Crystal & Case & Theory & Core-level Ir 4f7/2 binding energy (from the Fermi level, calibrated to one measured line) [eV] & Core-level Ir 4f7/2 binding-energy shift (relative to the substrate's own line) [eV] \\
\hline
bare Ir(111) surface & surface Ir atom (bonded to 9 Ir, and to C of the adsorbate; 0.1 Å above the adsorbate-free surface's top heavy atom) beside intact adsorbed CH3, adsorption density 0.98 nm⁻² & PBEsol ΔSCF on r2SCAN+rVV10 geometries & 60.49 & -0.31 \\